{"compound": "Pb3Hg2SSe4", "space_group": "R3m", "system": "lattice parameters set to Cd3Hg2SSe4 values", "method": "BEEF-vdW", "remark": "doubtful: the gap is so narrow that the bands may be crossed or inverted", "theoretical band gap [eV]": 0.09}
{"compound": "Li7O2I3", "space_group": "I4/mmm", "system": "on the lattice of Li7O2Br3", "method": "DFT (PBEsol)", "remark": "without LO-TO splitting", "highest zone-center phonon frequency [cm⁻¹]": 630}
{"compound": "SnSTe", "space_group": "P63mc", "system": "+1% uniaxial strain along [1-100]", "method": "PBEsol+D3(BJ)", "density of states within about 0.2 eV of the Fermi level [states/eV per atom]": 0.293}
{"compound": "LaAuZn", "space_group": "P-6m2", "method": "DFT (PBEsol)", "formation energy [eV per atom]": -0.64}